Simulation summary

Within revPBE+D3(BJ), CsCl-type PbLi is found to have an elastic constant C44 of 18.65 GPa, a Poisson's ratio (Hill average) of 0.326, a longitudinal speed of sound in a polycrystal of 2.666 km/s, a transverse speed of sound in a polycrystal of 1.356 km/s and an elastic Debye temperature of 163.9 K. GeSi2 in P-3m1 (+1.2% biaxial strain in the (0001) plane) was studied in GFN1-xTB (tight binding), where its volume equals 23 Å³ per atom.